{"compound": "hexagonal ZrSe", "space_group": "P6₃/mmc, No. 194", "method": "HSE06", "remark": "doubtful: it includes the strain energy of another functional's geometry", "ΔE (vs. P-6m2 phase) [meV/atom]": 113.5}
{"compound": "tetragonal Mn₂AlPb", "space_group": "I4mm, No. 107", "method": "PET-OMat-S (machine-learned potential)", "elastic modulus C44 [GPa]": 28.95, "isotropic Poisson ratio (VRH)": 0.137, "polycrystalline longitudinal elastic wave velocity v_l [km/s]": 3.643, "polycrystalline transverse sound velocity [km/s]": 2.363, "Debye temperature (elastic) [K]": 298.7}
{"compound": "monoclinic Li₃SiF₇", "space_group": "Cm, No. 8", "method": "MS0", "remark": "doubtful: it includes the strain energy of another functional's geometry", "E_form [eV per atom]": -3.03}
{"compound": "orthorhombic BeZnS₂", "space_group": "Pmn2₁, No. 31", "method": "HSE06", "calculated band gap E_g [eV]": 3.88}
{"compound": "tetragonal BaPb₂MgO", "space_group": "P4/mmm, No. 123", "method": "LDA", "E_form [eV per atom]": -0.84}
{"compound": "tetragonal Rb₂ZnGeSe₄", "space_group": "I-42m, No. 121", "system": "-1% (100) biaxial strain", "method": "r2SCAN+rVV10", "calculated band gap E_g [eV]": 2.01}
{"compound": "monoclinic SnCd₅S₂Te₄", "space_group": "Cm, No. 8", "method": "HISS+SOC", "calculated band gap E_g [eV]": 0.00}
{"compound": "TiMoN", "space_group": "P31m", "method": "PET-OMat-S (machine-learned potential)", "B_0 [GPa]": 245}
{"compound": "hexagonal Pd₅In", "space_group": "P-62m, No. 189", "method": "r²SCAN", "300 K lattice-scattering resistivity in the basal plane [uOhm cm]": 8.070, "300 K lattice-scattering resistivity along c [uOhm cm]": 12.04, "electron-phonon coupling parameter": 0.182, "conduction-electron mean free path at room temperature [nm]": 16.49}
{"compound": "trigonal Ge₂S₂SeTe", "space_group": "P3m1, No. 156", "method": "rVV10", "elastic modulus C33 [GPa]": 41.00, "elastic modulus C44 [GPa]": 3.64, "isotropic Poisson ratio (VRH)": 0.387}
{"compound": "monoclinic NaLa₂RbTe₄", "space_group": "P2/m, No. 10", "method": "PBEsol", "remark": "doubtful", "electron effective mass [m0]": 0.53}
{"compound": "monoclinic MgCu₂SiS₃Se", "space_group": "Cm, No. 8", "method": "r²SCAN", "E_form [eV per atom]": -0.80}